Task: estimate the r²SCAN with HSE06 band edges result for Fe3Ru deposited on HfO2 (remark: a learned potential made the glass; doubtful).
Answer: hole barrier 3.554 eV

Q: What does HSE06 + spin-orbit coupling give for the CdS/GaSb0.375As0.625 heterojunction grown on GaSb0.375As0.625(110)?
A: The hole barrier from the first layer into the second is -1.734 eV, the calculated first layer's gap is 2.104 eV and the calculated second layer's gap is 0.757 eV.

Task: estimate the r²SCAN+rVV10 with HSE06 band edges result for Lu2Si2O7(110) contacted by TiC(100) (remark: this method failed a lab check: a barrier's change between two metals on one substrate).
Answer: electron barrier 3.04 eV and hole barrier 3.68 eV

Task: estimate the r²SCAN result for the Rh2Sn/Si(111) contact.
Answer: interface energy -1.01 J/m²

Q: What does r²SCAN+rVV10 give for a bilayer of KF(H2O)2 (remark: this method failed a lab check: normal stiffness)?
A: The normal stiffness is 104.3 GPa/nm.

Task: estimate the r²SCAN with HSE06 band edges result for the Ni2In3/diamond(111) contact (remark: this method failed its lab check).
Answer: electron barrier 4.06 eV and hole barrier 1.24 eV

Q: What does r²SCAN+rVV10 give for Fm-3m ZrB12(110) on P3121 Te(10-10) (remark: this method failed a lab check: work of separation)?
A: The work of separation is 1.86 J/m².

Task: estimate the r²SCAN+rVV10 result for F-43m ZnTe(110) on R-3m RbLuO2(10-14).
Answer: work of separation 0.46 J/m², shortest distance across 1.91 Å and interface dipole 1.86 eV